Simulation summary

crystal & system & theory & remark & average electrostatic potential at the atoms of layer 2 relative to those of layer 1 (layers numbered from the bottom) [mV] & average electrostatic potential at the atoms of layer 3 relative to those of layer 2 (layers numbered from the bottom) [mV] & average electrostatic potential at the atoms of layer 4 relative to those of layer 3 (layers numbered from the bottom) [mV] & average electrostatic potential at the atoms of layer 5 relative to those of layer 4 (layers numbered from the bottom) [mV] & average electrostatic potential at the atoms of layer 6 relative to those of layer 5 (layers numbered from the bottom) [mV] \\
\hline
6-layer stack of BN in Ab Bc Ab Ca Ab Bc stacking & stacking written from the bottom layer up, anion sites capitalized & rev-vdW-DF2 & not checked against measurements & 157.1 & -134.0 & -136.7 & 134.8 & 108.0 \\